Simulation summary

r2SCAN+rVV10 gives BaHgS4Sn in Ama2 a magnetic moment of 0.00 μB per atom.
DFT (r2SCAN) predicts that BHfSc2Sn in P4/mmm has a magnetic moment of 0.00 μB per atom.
hybrid DFT (HSE06) gives Ca2CdP2 in Cmc21 a magnetic moment of 0.00 μB per atom.
r2SCAN+rVV10 gives monoclinic CdO6Sr2W a magnetic moment of 0.00 μB per atom.
r2SCAN+rVV10 predicts that BiLaLiSb in I4/mmm has a magnetic moment of 0.00 μB per atom.
r2SCAN+rVV10 gives BiCaI in I4/mmm a magnetic moment of 0.00 μB per atom.
hybrid DFT (HSE06) predicts that AcGaO3 in Cmcm has a magnetic moment of 0.00 μB per atom.
DFT (r2SCAN) gives CaTe3 in Im-3m a magnetic moment of 0.00 μB per atom.
r2SCAN+rVV10 predicts that HfSSi in P4/nmm has a magnetic moment of 0.00 μB per atom.
r2SCAN+rVV10 predicts that AsPRu in P2_1/c has a magnetic moment of 0.00 μB per atom.
r2SCAN+rVV10 predicts that HSeY in P-6m2 has a magnetic moment of 0.00 μB per atom.
r2SCAN+U gives In3Cr5O12 in I213 a magnetic moment of 0.75 μB per atom.
DFT (r2SCAN) predicts that Ca2NTl in Cmcm has a magnetic moment of 0.00 μB per atom.
DFT (r2SCAN) predicts that NbO7PZr in P-3 has a magnetic moment of 0.00 μB per atom.
r2SCAN+rVV10 predicts that Cs2SnH2Cl4 in C2/m has a magnetic moment of 0.00 μB per atom.
r2SCAN+D4 gives YSeF in Cmcm a magnetic moment of 0.00 μB per atom.
DFT (r2SCAN) gives Ga3O3(BO3) in P63/m a magnetic moment of 0.00 μB per atom.
DFT (r2SCAN) gives Sr3Ge2N2 in P21/m a magnetic moment of 0.00 μB per atom.
DFT (r2SCAN) gives As2CaPd2 in I4/mmm a magnetic moment of 0.00 μB per atom.
DFT (PBEsol) gives AuCaO6Pb2 in Cmmm a magnetic moment of 0.00 μB per atom.
r2SCAN+rVV10 gives Cd3SnTe in P3m1 a magnetic moment of 0.00 μB per atom.
DFT (r2SCAN) gives Sr2AuSi3 in Fmmm a magnetic moment of 0.00 μB per atom.
r2SCAN+rVV10 predicts that tetragonal CrF3Rb perovskite has a magnetic moment of 0.00 μB per atom.
DFT (r2SCAN) predicts that AlSb3Zr5 in P6_3/mcm has a magnetic moment of 0.00 μB per atom.
DFT (r2SCAN) predicts that HgSrTl2 in P4/mmm has a magnetic moment of 0.00 μB per atom.
DFT (PBEsol) gives CSnTi2 in R3m a magnetic moment of 0.00 μB per atom.
r2SCAN+rVV10 gives CoPRb in P4/nmm (remark: the magnetic order is undecided) a magnetic moment of 0.11 μB per atom.
r2SCAN+rVV10 gives Ge3La5N in P6_3/mcm a magnetic moment of 0.00 μB per atom.
DFT (r2SCAN) predicts that CaGa2SiO6 in P21 has a magnetic moment of 0.00 μB per atom.
DFT (r2SCAN) predicts that TiZr in P-6m2 has a magnetic moment of 0.04 μB per atom.
r2SCAN+rVV10 predicts that Mg2Hg3(AsO4)2 in P-1 has a magnetic moment of 0.00 μB per atom.
DFT (r2SCAN) predicts that BIr in Cmcm has a magnetic moment of 0.00 μB per atom.